* theta-Al₂O₃, aluminum monovacancy (V_Al), charge +1, spin 1, on the Al site with 4 O at a mean 1.77 Å, about C1 symmetry, nucleus: Al with 5 O at 1.79 to 1.95 Å, part of the defect, 3.49 Å from the atom with the most spin: PBEsol on HSE06 geometries (remark: the state is in doubt) quadrupole coupling eQVzz/h of ²⁷Al -8.63 MHz, net spin on the atom (in its Voronoi cell) -0.002 electrons
* wurtzite AlN, carbon at an interstitial site (Cᵢ), charge +3, spin 1/2, about C3v symmetry, nucleus: Al with 3 N at 1.83 to 1.85 Å, 3.86 Å from the atom with the most spin, mean of 3 alike: DD-PBE0 on HSE06 geometries (remark: this charge is never the stable one; a lower, rearranged state exists) quadrupole coupling eQVzz/h of ²⁷Al 26.7 MHz, net spin on the atom (in its Voronoi cell) 0.007 electrons